Simulation summary

Calculations on Fe on Ga's site next to interstitial Li in wurtzite GaN (space group P63mc) (charge +1, spin 5/2, about Cs symmetry, nucleus: Ga with 4 N at 1.94 to 1.95 Å, 3.19 Å from the atom with the most spin, mean of 2 alike, the higher in isotropic coupling's size of 2 such) with r²SCAN on HSE06 geometries yield a ⁶⁹Ga quadrupole coupling constant of -2.90 MHz and a site spin magnetisation (Voronoi-cell integration) of 0.011 electrons.
With DD-PBE0 on HSE06 geometries, we obtain for C on O's site next to Zn on Ga's site in β-Ga2O3 (space group C2/m) (charge 0, spin 1/2, on the Ga site with 4 O at a mean 1.84 Å and the O site with 3 Ga at a mean 1.87 Å, about C1 symmetry, nucleus: Ga with 3 O at 1.84 to 1.88 Å and 1 C at 1.99 Å, 1.99 Å from the atom with the most spin) a ⁶⁹Ga quadrupole coupling constant of -33.3 MHz and a site spin magnetisation (Voronoi-cell integration) of 0.020 electrons.